Hg2SSe (R-3m) / DFT-PBE (remark: doubtful) / ΔEf 0.01 eV/atom